First-principles data

| Formula | Space group | Functional | Remark | E_form [eV/atom] | experiment |
|---|---|---|---|---|---|
| NiI | Fm-3m | SevenNet-0 (machine-learned potential) | - | 0.35 | - |
| Sn₂Ag | No. 225 | r2SCAN | - | 0.13 | - |
| InBNP | No. 156 | LDA | - | -0.29 | - |
| SnSi7 | P-43m | PET-OMAD-S (machine-learned potential) | - | 0.07 | - |
| LiGaGe | P63mc | MACE-MPA-0 (machine-learned potential) | - | -0.25 | - |
| CuAgIrAl | No. 156 | PET-MAD-S 1.6 (machine-learned potential) | - | -0.14 | - |
| dolomite MgCaC₂O₆ | - | PBE | - | -2.17 | formation enthalpy -2324.5 kJ/mol, or -2.4092 eV/atom (dolomite, 298 K, calorimetry) |
| Al₂SrGe₂ | No. 164 | PET-MAD-S 1.6 (machine-learned potential) | - | -0.50 | - |
| Al₂GaPAs₂ | No. 156 | PBEsol | - | -0.43 | - |
| ZnBeSTe | No. 160 | PBEsol | - | -0.46 | - |
| Cd2SSe | P3m1 | LDA | - | -0.59 | - |
| ZrWC | P3m1 | r2SCAN | - | -0.42 | - |
| MoTaN₂ | No. 187 | PBEsol | - | -0.85 | - |
| TiNb₂C₃ | No. 164 | r2SCAN | - | -0.83 | - |
| Cu₂NbTi | No. 187 | PBE | - | 0.17 | - |
| MoHfN₂ | No. 187 | LDA | - | -1.51 | - |
| Ru₂LaSi₂ | No. 139 | PET-OMAD-S (machine-learned potential) | - | -0.86 | - |
| AlGa₂PSb₂ | No. 119 | PET-OMat-S (machine-learned potential) | - | -0.18 | - |
| WMoHfC₂ | No. 160 | r2SCAN | - | -0.25 | - |
| TiSiO₄ | No. 65 | SevenNet-l3i5 (machine-learned potential) | - | -2.77 | - |
| SnSiGe2 | P-4m2 | rSCAN | - | 0.08 | - |
| MoHfCN | No. 156 | PBEsol | - | -0.70 | - |
| AgCuPt | F-43m | PBE | - | 0.25 | - |
| ordered Sr₂.₅Ca₀.₅NBi | No. 139 | PET-OMAD-S (machine-learned potential) | - | -0.98 | - |
| Li₂F | No. 164 | PBEsol | - | -1.87 | - |
| Ta₂Si | No. 140 | PBE | doubtful: it includes the strain energy of another functional's geometry | -0.55 | formation enthalpy -125.6 kJ/mol (298 K) |
| ScTlSe₂ | No. 140 | PBEsol | - | -1.05 | - |
| Ag₃CuI₄ | No. 215 | vdW-DF | - | -0.48 | - |
| AgSrTeF | No. 129 | PBEsol | - | -1.95 | - |
| ZrHfC2 | P-6m2 | SCAN | doubtful: it includes the strain energy of another functional's geometry | -0.87 | - |
| half-Heusler SnNiHf | - | PBE | - | -0.64 | - |
| Al2AsP | R-3m | PBE | - | -0.29 | - |